Simulation summary

1. GaAlAs2 (space group P-4m2) in which Zn replaces 3.12% of the Al atoms (3.4×10²⁰ cm⁻³), ordered alloy, periodic array of neutral dopants, at the undoped r2SCAN lattice, no spin-orbit coupling: LAK on r²SCAN geometries (remark: not checked against measurements) change in VBM energy due to doping, with the host atom cores as reference 0.073 eV, Bloch spectral weight of the VB edge 92 %, zinc character of the valence band edge 2.3 %, doping-induced conduction band edge shift (aligned at the host cores) 0.022 eV, unfolded spectral weight of the conduction band minimum 99 %, percentage contribution of zinc to the conduction band minimum (CBM) 0.1 %
2. orthorhombic silicon carbodiimide nitride (Si2CN4) (Aea2, orthorhombic), Pd_{i} defect: G0W0@r²SCAN + r²SCAN relaxation energies (remark: a lower state may be missing; less sure for a partly filled d or f shell; an unsure finite-size correction; the host's gap may be too narrow; not converged with the cell's size; not checked against measurements) (2+/+) charge transition level above the VBM 1.39 eV
3. baddeleyite (zirconium(IV) oxide), Pt_{Zr} defect, net spin 1 μB at charge -3 and 0 μB at charge -4, in a metastable form at charge -4: DD-r²SCAN (remark: one charge is never the lowest (negative U); it has rearranged away from the named sites; a lower electronic state was found; such values missed their lab check) lattice relaxation energy in charge state -3, starting from the relaxed structure of charge state -4 1.54 eV, SHR in charge state -3, from the geometry of charge state -4 74, effective vibrational energy ħΩ of the charge -3 state along the -3/-4 configuration coordinate 18 meV, lattice relaxation energy in charge state -4, starting from the relaxed structure of charge state -3 1.59 eV, SHR in charge state -4, from the geometry of charge state -3 68, effective vibrational energy ħΩ of the charge -4 state along the -3/-4 configuration coordinate 20 meV
4. vapor-phase ligand metathesis of MoF5 with SiH2Cl2 giving MoHF4 and SiHCl2F: CCSD(T)//ωB97X-D3(BJ) (ωB97X-V for some structures) (remark: not checked against measurements; its basis overbinds saddles with such heavy atoms, so the barrier is probably too low) enthalpy of the doublet transition state relative to the separated reactants at 298 K 33.2 kJ/mol
5. amorphous-phase LaAlO3, one Kr atom: PBE0-D3(BJ) on r²SCAN+rVV10 geometries (remark: not checked against measurements; a learned potential made the glass; in some cells a lower path may be missing, or what the saddle joins is unconfirmed, or the barrier is only a lower bound for its path) energy barrier for permeation from the gas phase to the highest saddle point on the most favourable path through the glass, median across 5 simulation cells 4.39 eV
6. amine-functionalized monoclinic HfO2(001) bearing 3.8 bridging NH2 and 3.8 bridging OH groups per square nanometer, C atom (bonded to 2 O, and to O of the surface) of intact adsorbed CO2, coverage 0.95 per nm²: HSE06 ΔSCF on r²SCAN+rVV10 geometries (remark: its lab check passed, but had no case like this; the surface is metastable, as it has a lower form; at best metastable, as a reacted form is lower; less sure, as electrons probably drifted into a level that the hole pulls down) C 1s BE (vs. E_vac of the adsorbate-free surface, one-point calibration to experiment) 293.87 eV
7. tetragonal (P42/nmc) ZrO2 with Ba on 6.25% of the cation sites and compensating vacancies on 3.12% of the O sites, clamped to the polar phase's (001) plane at 0% biaxial strain, in its own lowest orientation, one quasi-random Zr30Ba2O62 cell: r²SCAN+rVV10 (remark: this method missed its lab check; the tetragonal cell is distorted, and is tetragonal only on average) energy relative to the polar orthorhombic Pca2_1 film 33.0 meV per formula unit
8. Ga-Zn-O in the amorphous phase (Ga:Zn at. ratio 2:1), O atom (neighbours Ga at 1.81 Å (which has 4 O), Zn at 1.93 Å (4 O), Zn at 2.01 Å (4 O)), defect-free, quenched sample 4, 1 eV broadening, energy scale calibrated to ZnO's measured peak: r²SCAN with a full core hole (remark: not checked against measurements; a learned potential made the glass) O K-edge XAS peak cross-section (1st of 2 peaks) 0.95 Mb, absolute height of the 2nd of 2 peaks in the oxygen K-edge absorption spectrum 0.93 Mb
9. reactant complex of the gas-phase abstraction SiH(N(CH3)2)3 + Br → Si(N(CH3)2)3 + HBr, doublet: ωB97X-D3(BJ) entropy relative to the separated reactants at 298 K and 1 bar -120.3 J/(mol K), length of the extra nitrogen-bromine bond connecting the two reaction partners 2.54 Å, N-Br MBO (additional reactant–reactant bond) 0.41, sum of Hirshfeld atomic charges Σq over the fragment from reactant 1 0.22 e, total spin population on the atoms of the first reactant 0.41
10. the aqueous cleavage of the Si-O bond of SiF3-OSi(OH)3 (a cluster model of SiO2) by H3PO4, 4 further explicit waters, etchant at 1 mol/L, associative path: PBE0-D3(BJ)/SMD//B3LYP-D4 (remark: this method missed its lab check; the vibrations don't confirm a saddle) relative Gibbs energy of transition state 5 (Si–O scission, 25 °C, separated reactants = 0) 42.1 kJ/mol
11. INT2 structure on the aqueous-phase pathway for Ti–O scission of Ti(OH)F2-OTi(OH)3 (a molecular model of TiO2) by the HF2⁻ anion, 3 further explicit waters, etchant at 1 mol/L, a path on which the metal first binds the new group; at this point: with the bond whole and a new group other than water on the metal: ωB97M-V/SMD//B3LYP-D4 Ti–O(leaving group) Wiberg bond index 1.27, IAO-derived charge of the titanium center 1.56 e, q_IAO(leaving O) -0.71 e
12. clean (2×2)-reconstructed InN(000-1) with indium adatoms, reaction CH4(g) → CH3* + H* (dissociative adsorption; CH3 goes to the In adatom and H to the N rest atom) at an adatom and the nearest rest atom (bare In and bare N), 1.30 nm² cell: rev-vdW-DF2//r²SCAN+rVV10 (remark: not checked against measurements) E_ads of the unreacted molecule (negative = bound) -0.16 eV, product energy referenced to the separated reactants -2.02 eV
13. In-Ga-O in the amorphous phase (In:Ga at. ratio 1:5), Ga atom (bonded to 4 O; 3.12 Å from the defect) at an O vacancy (charge +2; the missing O was bonded to 4 Ga; nearest metals Ga at 2.2 Å, Ga at 2.3 Å, Ga at 3.1 Å, Ga at 3.1 Å and Ga at 3.1 Å): HSE06 on r²SCAN geometries (remark: such values missed their lab check; a learned potential made the glass; includes a lasting rearrangement of the glass) C_Q(⁷¹Ga) 22.6 MHz
14. hafnium zirconate (HfZrO4) (P2_1, monoclinic), Cr_{i} defect, an ordered alloy: HSE (remark: a lower state may be missing; less sure for a partly filled d or f shell; the host's gap may be too narrow; this method missed its lab check) (4+/3+) charge transition level above the VBM 0.78 eV, (4+/3+) charge transition level below the CBM 4.96 eV, (3+/2+) charge transition level above the VBM 3.54 eV, (3+/2+) charge transition level below the CBM 2.19 eV, (2+/+) charge transition level above the VBM 4.08 eV, (2+/+) charge transition level below the CBM 1.66 eV
15. Ce-substituted Pca2₁ ZrO2, 12.5% of cation sites, (001) film at +2% biaxial strain, one quasi-random Zr28Ce4O64 cell, uniform polarization reversal with the polar and spacer layers swapping roles: LDA (remark: the same calculation in r2SCAN+rVV10 missed its lab check; real films switch at far lower fields) intrinsic switching field from the maximum slope of the energy path, forward 19.1 MV/cm, intrinsic coercive field from the maximum slope of the switching path, backward 19.0 MV/cm
16. tetragonal zirconium(IV) silicate (ZrSiO4) (I4_1/amd, tetragonal), (V_{O}–Al_{Si}) defect complex, charge +1, atom: Al with 4 O at 1.71 to 1.97 Å, part of the defect: r²SCAN net Bader charge on Al in the ground state 2.46 e
17. aqueous cleavage of the Si-O bond of Si(OH)3-OC(O)CH3 (a cluster model of deposited SiO2) by HF with H3O⁺, 3 further explicit waters, etchant at 1 mol/L, its parts already together, associative path: LC-ωPBE-D3(BJ)/SMD//B3LYP-D4 (remark: this method missed its lab check; the change with temperature is unreliable) log10 k (Eyring, per bond, k in s⁻¹, 80 °C, 1 M preassociated etchant) 3.5
18. cubic copper (Cu) (Fm-3m, cubic), (100) cleavage through a layer of substitutional Te on Cu sites, 3.92 Te per nm² or 1 per 4 primitive cells of the plane, neutral cell, cut between atomic planes 1.79 Å apart: r²SCAN unrelaxed E_sep (opening δ = 0.25 Å) 0.191 J m⁻², unrelaxed E_sep (opening δ = 0.45 Å) 0.482 J m⁻², unrelaxed E_sep (opening δ = 0.53 Å) 0.609 J m⁻², unrelaxed E_sep (opening δ = 0.65 Å) 0.799 J m⁻², unrelaxed E_sep (opening δ = 0.9 Å) 1.162 J m⁻², unrelaxed E_sep (opening δ = 1.4 Å) 1.692 J m⁻²
19. hydroxyl-covered hexagonal La2O3(0001) bearing 10.0 OH groups per square nanometer, surface O atom (bonded to 5 La; 3.3 Å below the adsorbate-free surface's top heavy atom) beside the adsorbed product of the step O-H* + AlMe3 → O-AlMe2* + CH4, coverage 0.83 per nm²: PBEsol ΔSCF on r²SCAN+rVV10 geometries (remark: its lab check passed, but had no case like this; one of several forms of this termination; the surface is metastable, as it has a lower form; the product may have lower forms; a little less sure, as it converged slowly) O 1s BE (vs. E_vac of the adsorbate-free surface, one-point calibration to experiment) 531.89 eV
20. antipolar orthorhombic (Pbca) ZrO2 with Y on 6.25% of the cation sites and Cl on 3.12% of the anion sites, stress-free, one quasi-random Zr30Y2O62Cl2 cell: GGA-PBEsol (remark: not checked against measurements) ΔE vs. Pca2_1 -14.1 meV per formula unit
21. F solute atom in the [001]-tilt Σ5 (210) symmetric grain boundary of bcc W, one solute atom per 0.90 nm²: GGA-PBEsol (remark: the same calculation in r2SCAN missed its lab check) segregation energy at the preferred site with respect to the substitutional position in bulk W (negative = exothermic) -3.16 eV
22. 5-atom niobium cluster on an unsupported MoS2 monolayer with one out of 16 upper-layer S atoms missing, lowest form found, unreacted with the surface: rev-vdW-DF2 (remark: the same calculation in r2SCAN+rVV10 missed its lab check; rests on an intact structure that is metastable against reacting with the surface; the program warned about an electronic state) average energy per atom needed to remove all atoms of the cluster from the surface to vacuum as free atoms 5.50 eV
23. reactant complex of the gas-phase reaction Mo(cyclo[CH2CHCHCHCHCHCH])(CO)2 + Si(OH)3(Si(OH)3) → Mo(cyclo[CH2CHCHCHCHCHCH])(Si(OH)3)2(CO)2, singlet; second reactant: a molecular model of an oxygen vacancy, which is an Si-Si bond; surface modeled: silica: PBE0-D3(BJ)//ωB97X-D3(BJ) (remark: not checked against measurements) enthalpy at 298 K with respect to the infinitely separated reactants -110.2 kJ/mol
24. gallium monoarsenide (GaAs), (Te_{As}–B_{Ga}) defect complex, charge +1, atom: B with 3 As at 2.15 Å and 1 Te at 2.39 Å, part of the defect: HSE06 ΔSCF on r²SCAN geometries (remark: such values missed their lab check, which had only other elements; one k-point can split like atoms by about 0.3 eV) B 1s core-level shift with respect to B_Ga in the 0 charge state 0.48 eV
25. initially bare AlN(10-10), after adsorbing 8.6 F per nm², 0.93 nm² cell: HSE06//r²SCAN+rVV10 (remark: a rebuilt layer, which a real surface needn't reach) highest occupied state of the slab's upper half relative to the vacuum level -10.07 eV, vacuum-referenced CBM projected on the upper half of the slab -4.00 eV
26. a bilayer of α-In2Se3-type Al2Te3 (fourfold side up) on α-In2Se3-type Al2Te3 (fourfold side down) sliding from AbBcA BaCcB to AbBcA CbAaC stacking, sites lettered from the bottom, anions in capitals: optB86b-vdW (remark: not checked against measurements) fixed lattice constant (a = a_monolayer) 4.090 Å, shift in the vacuum electrostatic potential step, Δ(V_above − V_below) -109.2 mV, switchable 2D polarisation (half the magnitude of the change in vertical dipole per unit area) 0.484 pC/m, C11 component of the monolayer's 2D stiffness tensor 77.4 N/m, C12 component of the monolayer's 2D stiffness tensor 26.6 N/m
27. (001)-cut slab of θ-Al2O3 (C2/m) with 6 cationic layers and vacuum on both sides, indexed on a 11.8 × 2.9 × 5.6 Å cell, 2×1 cell, with 1 × (O replaced by 2 Cl) on each face per 34 Å² cell: r²SCAN+rVV10 (remark: not checked against measurements) substitution energy per O replaced with 2 Cl, relative to the clean slab, with HCl as reactant and H2O as by-product (negative if exothermic) -2.119 eV, ionisation energy minus that of the adsorbate-free film (taken from the bulk valence band edge, mean of both sides) -1.55 eV
28. the gas-phase ligand exchange CoCl2 + SiH2I2 → CoClI + SiH2ClI: ωB97M-V//ωB97X-D3(BJ) (remark: not checked against measurements) 298 K reaction enthalpy -28.3 kJ/mol, ΔG of reaction at 100 °C and 1 bar -32.4 kJ/mol, ΔG of reaction at 200 °C and 1 bar -33.5 kJ/mol, ΔG of reaction at 300 °C and 1 bar -34.6 kJ/mol, ΔG of reaction at 400 °C and 1 bar -35.7 kJ/mol
29. SnSSe (S-Sn-Se from the bottom) on SnS2 at an upper-layer sliding of 7/12 of the long cell diagonal from AbC CaB stacking, sites lettered from the bottom, anions in capitals, strained to a common lattice, AbC AbC is at 1/3: r²SCAN+rVV10 (remark: not checked against measurements) ΔE relative to AbC AbC stacking 17.52 meV per unit cell, vertical separation between the closest atomic planes of neighboring layers 3.168 Å, electrostatic potential jump from the vacuum below to the vacuum above 302.6 mV
30. amorphous Al2O3 between TaN(001) electrodes, model's 19 Ta atoms bonded to five N and one O in the electrode in a stack: PBEsol on r²SCAN geometries (remark: atoms' shifts narrowly missed their lab check; one small model of the interface; the stack has a lower, rebuilt form) average initial-state Ta 4f chemical shift from the mean binding energy in the electrode interior 0.08 eV, minimum initial-state contribution to the Ta 4f binding-energy shift, measured from the mean line inside the electrode -0.16 eV, highest initial-state Ta 4f chemical shift referenced to the mean peak position inside the electrode 0.44 eV
31. amorphous In-Ga-Zn-O (In:Ga:Zn = 2:3:1), O atom (bonded to 3 In and 1 Zn; 2.88 Å from the defect) at interstitial H (charge -1; as H on metal; nearest metals Ga at 1.9 Å, In at 1.9 Å, Ga at 3.0 Å, Ga at 3.2 Å and Ga at 3.3 Å): HSE06 on r²SCAN geometries (remark: such values missed their lab check; a learned potential made the glass; usually not the lowest form at this charge) oxygen-17 quadrupolar coupling C_Q -3.40 MHz
32. magnesium monoxide (MgO), Li_{Mg} defect, charge +1, spin 1, about Cs symmetry, nucleus: O with 6 Mg at 2.06 to 2.13 Å, 2.95 Å from the atom with the most spin, mean of 2 alike: r²SCAN on HSE06 geometries (remark: HSE06, which gave the structure, may spread the hole too far) ¹⁷O quadrupole coupling constant -0.62 MHz, N↑ − N↓ in the atom's Voronoi cell 0.036 electrons